harmonic transition-state theory on RPBE//rev-vdW-DF2 predicts that the reaction H2O* → OH* + H* on Ir(111) precovered with 1.9 hfac per nm² (1.61 nm² cell, hfac: hexafluoroacetylacetonate) (remark: the layer rearranges into a higher form than its reference, and a lower one may exist) has a log₁₀(k_−1/s⁻¹), reverse step, per site with θ = 1 for each reacting adsorbate, T = 300 °C of 8.4.
r2SCAN+rVV10 gives B on S's site in Ge4SeS3 in P-1 (an ordered alloy, on the 2i site with 3 Ge neighbours at a mean 2.43 Å) (remark: this charge state isn't settled) a nearest-neighbor B-Ge distance (charge state -3) of 2.09 angstrom and a magnitude of the B displacement from its lattice site for defect charge -3 of 0.19 angstrom.